{"formula": "AlGaScInO6", "sg": "R3", "xc": "PBE0", "remark": "doubtful: it includes the strain energy of another functional's geometry", "alloy formation enthalpy from the R3 parent compounds InGa2AlO6 and InSc2AlO6 [meV per atom]": 0.670}